Simulation summary

Within DFT-PBEsol, Ge substituting for Al (site 2 of 3) in CoAl5 (P-3m1) (1 in 20) is found to have a cell parameter a of 2.801 angstrom, a cell length c of 13.03 angstrom, a mean distance between the dopant and its 3 nearest neighbours of 2.399 angstrom and a relative change in volume per atom of 0.055 %.

Ga5AlN3As3 (P31m, no. 157) was studied in DFT-HSE06, where its mean density of states in a window of roughly ±0.4 eV centred on E_F equals 0.074 states/eV per atom.

Fe2InGa3Se8 (C2) was studied in DFT-PBEsol, where its density ρ equals 5.255 g/cc, its average nearest-neighbor distance ⟨d_NN⟩ equals 2.415 angstrom, its cell parameter a equals 7.778 angstrom, its lattice parameter b equals 11.14 angstrom, its cell length c equals 7.784 angstrom and its lattice angle β of the conventional cell equals 90.01 °.

ZrVSe4 (P21, no. 4) was studied in PBEsol+DMFT, where its max. long-lived d moment (PM state) equals 1.272 μ_B, its highest instantaneous on-site magnetic moment of the d electrons equals 2.079 μ_B and its quasiparticle mass renormalization equals 2.914.

A boron atom occupying a carbon lattice site (next to 4 W) in W2TiSiC4 (P3m1, no. 156) (substituted fraction x = 1/16) was studied in vdW-DF-cx (remark: doubtful: the average over energy may be far from the value at the Fermi level itself, and can even change the other way), where its mean density of states in a window of roughly ±0.4 eV centred on E_F equals 0.400 states/eV per atom.

Within DFT (LDA), a sheet of MoReS4 (Pmmn) (1 layer) is found to have a WF of 4.70 eV.

Sb substituting for Si in ZnTiSiO5 (Cc) (1 in 4) was studied in vdW-DF-cx, where its total spin moment per cell equals 1 μ_B and its largest atomic spin magnetic moment equals 0.300 μ_B.

Within DFT-r2SCAN, the neutral oxygen interstitial in BaPd2P (I41/amd, no. 141) (32-site supercell) is found to have a maximum host-atom displacement of 0.499 angstrom.

Within HISS, the (100) surface of Sr2ZnPAs (Cmc21) (4.2 Å film) is found to have a calculated band gap of 1.01 eV.

Within r2SCAN+D3(BJ)-ATM, a tin atom occupying an aluminum lattice site in YAP (YAlO3) (substituted fraction x = 1/8) is found to have a total spin moment per cell of 1 μ_B and a largest atomic spin magnetic moment of 0.241 μ_B.

Hf2Zr2S5O (Cm, no. 8) was studied in MACE-MPA-0 (machine-learned potential), where its bulk modulus B equals 74 GPa.

Within BEEF-vdW, HfTa5Ag2 (P-4m2, no. 115) (remark: doubtful: it includes the strain energy of another functional's geometry) is found to have an energy of mixing ΔE_mix (reference states: Ta3Ag and Hf3Ag, both in space group Pm-3n) of -5.962 meV/atom.

A bismuth atom occupying a chromium lattice site in MgCrO3 (R-3, no. 148) (substituted fraction x = 1/8) was studied in DFT-PBEsol, where its mean density of states in a window of roughly ±0.4 eV centred on E_F equals 0.444 states/eV per atom, its spin polarisation in the vicinity of the Fermi level equals 96.95 %, its total spin moment per cell equals 15 μ_B and its largest atomic spin magnetic moment equals 1.851 μ_B.

Within LAK, BeCd3Te2Se2 (Cmm2) is found to have a mean atomic volume of 29.9 Å³ per atom.

The (100) face of Hf2ZrNbN4 (I-4m2, no. 119) (9.0 Å thick) was studied in HSEsol, where its calculated band gap equals 0.00 eV.

Within DFT-HSE06, the (110) face of IrPtSi (F-43m, no. 216) (9.9 Å thick) is found to have a WF of 5.09 eV.

The (10-10) face of Y4Zn3Al (R-3m, no. 166) (5.8 Å thick) was studied in r2SCAN+D3(BJ), where its WF equals 3.22 eV.

Within PET-OMAD-S (machine-learned potential), a neutral calcium-on-zinc antisite defect in Ca6ZnAl (C2/m, no. 12) (pure-element reservoirs, 32-atom supercell) is found to have a formation energy of 0.56 eV.

Within DFT-HSE06, a (0001) thin film of ScZr3In3 (around 12 Å in thickness, indices relative to the ordered structure's axes) is found to have a calculated band gap of 0.00 eV.

The (110) face of NaBi3O4Br2 (Amm2, no. 38) (3.9 Å thick) was studied in HISS, where its calculated band gap equals 4.06 eV.

A neutral vacancy on the gallium sublattice (site 3 of 4) in Ga4Al4P7As (P1, no. 1) (pure-element reservoirs, 32-atom supercell) was studied in DFT (LDA) (remark: doubtful: it includes the strain energy of another functional's geometry), where its formation energy equals 4.52 eV.

Within DFT-r2SCAN, LuCd8S9 (R3m, no. 160) (pair in the far arrangement) (remark: doubtful) is found to have an energy change ΔE on forming the pair from isolated defects of 0.315 eV.

CsRb2Ag3As2 (R-3m) was studied in PET-OMat-S (machine-learned potential), where its Hill shear modulus equals 6.80 GPa, its modulus of elasticity (Hill average) equals 18.05 GPa, its elastic stiffness c11 equals 25.02 GPa, its elastic stiffness c12 equals 9.14 GPa, its elastic stiffness c13 equals 14.73 GPa and its elastic stiffness c33 equals 34.78 GPa.

Within mBEEF, Ti2Ir2In (P4/mbm, no. 127) is found to have a mean density of states in a window of roughly ±0.4 eV centred on E_F of 0.621 states/eV per atom.

Within TM, an aluminum atom occupying a nickel lattice site in InNiBi (F-43m, no. 216) (substituted fraction x = 1/8) is found to have a mean density of states in a window of roughly ±0.4 eV centred on E_F of 0.482 states/eV per atom.

Within DFT-PBEsol, a nitrogen atom occupying an oxygen lattice site (site 1 of 2) in Na3Ca2TaO6 (Fddd, no. 70) (substituted fraction x = 1/12) is found to have a calculated largest spacing between adjacent energy levels near the Fermi level of 2.990 eV and a calculated HOMO-LUMO gap of 0.395 eV.

Within rVV10, a neutral tungsten-on-titanium antisite defect in Ti2WMoS8 (Imm2, no. 44) (pure-element reservoirs, 24-atom supercell) is found to have a formation energy of 1.74 eV.

Within DFT-PBEsol, the (110) face of TaNbW2 (P4/mmm, no. 123) (4.5 Å thick) is found to have a WF of 4.64 eV.

Sc2NbB6 (P6/mmm) was studied in r2SCAN-L, where its E_form equals -0.91 eV atom⁻¹.

The (101) surface of ThAsS (P4/nmm) (3.6 Å film) was studied in SG4, where its calculated band gap equals 0.00 eV.

The (110) face of K3NbSe2Te2 (Fmm2, no. 42) (16.2 Å thick) was studied in HISS, where its calculated band gap equals 2.37 eV.

Within DFT-PBEsol, L12 NbRu3 (Pm-3m) is found to have a mean density of states in a window of roughly ±0.4 eV centred on E_F of 1.092 states/eV per atom.